Task: estimate the r²SCAN ΔSCF on r²SCAN+rVV10 geometries result for a Ta atom (in Cl4Ta; bonded to 4 Cl, and to Ta of the surface) of the adsorbed product of the step TaCl5 → TaCl4* + Cl* on bare Ta(110) (coverage 0.81 per nm²) (remark: its lab check passed, but had no case like this; the product may have lower forms; less sure for a transition metal in a compound).
Answer: binding energy of the Ta 4f7/2 photoemission line (zero at the Fermi level, calibrated using one measured line) 23.19 eV, Ta 4f7/2 binding energy shift relative to the substrate peak 1.62 eV, Ta 4f7/2 core-level shift excluding final-state screening, relative to the same line of the substrate 1.94 eV and relaxation contribution to the Ta 4f7/2 chemical shift with respect to the substrate peak -0.32 eV